DFT results

Task: estimate the hybrid DFT (HSE06) result for C on O's site in α-Al2O3 (R-3c) (charge +1, spin 1/2, about C1 symmetry, nucleus: Al with 5 O at 1.87 to 2.02 Å and 1 C at 1.94 Å, 1.94 Å from the atom with the most spin) (remark: this charge is never the stable one; the isotropic part lacks core polarization).
Answer: smallest-magnitude principal component of A(²⁷Al) -34.6 MHz, aluminum-27 A-tensor principal value ranked second by magnitude -35.6 MHz and largest-magnitude principal value of the ²⁷Al hyperfine tensor -36.5 MHz

Q: What does hybrid DFT (HSE06) give for the complex formed by O at the N position and a vacant Al site (ON–VAl) in wurtzite aluminium nitride (P63mc) (charge +1, spin 3/2, about Cs symmetry, nucleus: Al with 4 N at 1.87 to 1.88 Å, 1.88 Å from the atom with the most spin, mean of 2 alike, the lower in isotropic coupling's size of 2 such) (remark: a state with opposed spins is lower; the ground state is unsure; the isotropic part lacks core polarization)?
A: The smallest-magnitude principal component of A(²⁷Al) is -8.64 MHz, the aluminum-27 A-tensor principal value ranked second by magnitude is -9.71 MHz and the largest-magnitude principal value of the ²⁷Al hyperfine tensor is -9.82 MHz.